formula; symmetry; method; remark; formation energy from the elements [eV per atom]
BCl2KSe3Zn2; No. 155; PBEsol; -; -0.78
Al2In2Sc3Zr; No. 107; HSE06; -; -0.48
Mg3S4Zn; No. 121; r2SCAN+rVV10; -; -1.52
HgSe4Zn3; No. 38; r²SCAN; -; -0.63
Ag2CdCl6Sn; No. 146; SCAN; doubtful: it includes the strain energy of another functional's geometry; -0.96
InLa3S6; No. 146; SCAN+rVV10; -; -2.02
Ni4SnY; No. 65; HSE06; -; -0.37
Ba4LiAg3P4; Imm2; HSE06; -; -0.90
H2KPdRb; No. 63; LDA; doubtful: it includes the strain energy of another functional's geometry; -0.29
C2HfMo3N2; No. 164; MACE-MPA-0 (machine-learned potential); -; -0.26
GaNi2SbZr2; No. 122; SCAN; doubtful: it includes the strain energy of another functional's geometry; -0.86
Bi3Cd3GaIn2S3; No. 8; PBEsol; -; -0.22